Simulation summary

When TaMoS2Se2 in P-6m2 (-1.5% biaxial strain in the (0001) plane) is calculated with PBE+D3(BJ) (remark: doubtful: the average over energy may be far from the value at the Fermi level itself, and can even change the other way), the DOS within ~0.2 eV of E_F is 0.492 states/eV per atom.
When Sr2ScNbO6 in I4/m (-1.5% uniaxial strain along [100]) is calculated with r²SCAN, the unit cell dimension c is 8.201 Å, the crystallographic density D_x is 5.205 g/cm3, the average nearest-neighbor distance is 2.117 Å, the shortest Sr–X distance (X in the first shell) is 2.598 Å, the largest Sr–ligand distance in the first coordination shell is 2.848 Å and the strain averaged over the two transverse directions is 0.366 %.
When ordered Ge0.25Sn0.75O2 in P2/m is calculated with HSE06, the calculated minimum direct energy gap is 2.819 eV.
We ran r²SCAN on CaMgH4 in P4/mmm and found that its DOS within ~0.2 eV of E_F is 0.039 states/eV per atom, its second-order elastic constant C11 is 95.85 GPa, its second-order elastic constant C12 is 41.36 GPa, its second-order elastic constant C13 is 15.63 GPa, its second-order elastic constant C33 is 139.1 GPa and its second-order elastic constant C44 is -37.32 GPa.